Calculated properties

DD-r²SCAN predicts that F_O–Fᵢ in monoclinic HfO₂ (in its lowest form at each charge) (remark: the supercell may bias an open shell's anisotropy; not checked against measurements) has a slope of defect formation energy vs. (001) biaxial tensile strain, charge state -1, Fermi level at VBM of -13 meV/% and a formation energy change per unit tensile strain under [100] uniaxial stress, q = -1, EF at the valence band maximum of -36 meV/%.